{"formula": "HfZrS2Se2", "sg": "#1", "xc": "rVV10", "formation energy from the elements [eV/atom]": -1.50}
{"formula": "Cr2NiCu", "sg": "P4/mmm", "xc": "LDA", "magnetic moment [Bohr magnetons per atom]": 0.00}
{"formula": "SrCaPb", "sg": "#62", "case": "strained +1.2% in shear between [010] and [001]", "xc": "r2SCAN", "electron band mass [m_e]": 0.26}
{"formula": "Ca2IrZnC", "sg": "#123", "case": "at a pressure of 20 GPa", "xc": "r2SCAN", "volume per atom [Å3/atom]": 16.5}
{"formula": "Pb3ZnS4", "sg": "#215", "case": "at the lattice parameters of Pb3ZnSe4", "xc": "r2SCAN", "strong-absorption onset (α = 10 μm⁻¹) [eV]": 2.130, "reflectance at 589 nm [%]": 28.36, "refractive index at 589 nm": 3.213, "extinction coefficient κ (λ = 589 nm)": 0.437, "refractive index at 193 nm": 1.247, "extinction coefficient κ (λ = 193 nm)": 1.433}
{"formula": "CoPtGe8", "sg": "C222", "xc": "PET-OMat-S (machine-learned potential)", "bulk elastic modulus [GPa]": 74}
{"formula": "layered hexagonal MgMoN2", "case": "under biaxial strain of +3% in the (0001) plane, other dimensions fixed", "xc": "optB88-vdW", "electron band mass [m_e]": 0.57}
{"formula": "RhCuIn3", "sg": "#107", "xc": "PBEsol", "volume per atom [Å3/atom]": 18.0}
{"formula": "ordered TlBr0.8I0.2", "sg": "#12", "case": "under biaxial strain of +3% in the (001) plane, other dimensions fixed", "xc": "evGW0@PBEsol", "calculated E_g^dir [eV]": 3.519}
{"formula": "CO2-III", "case": "at a pressure of 2 GPa", "xc": "HSE06+D3", "calculated band-gap energy [eV]": 8.49}
{"formula": "ZrNiAuSi2", "sg": "#119", "xc": "PBEsol", "bulk elastic modulus [GPa]": 172}
{"formula": "Mn3GaVSe8", "sg": "#160", "case": "(0001) plane strained biaxially by +0.5%", "xc": "MACE-MPA-0 (machine-learned potential)", "strain energy [meV atom⁻¹]": 0.286, "average in-plane stress (tensile positive) [GPa]": 0.427}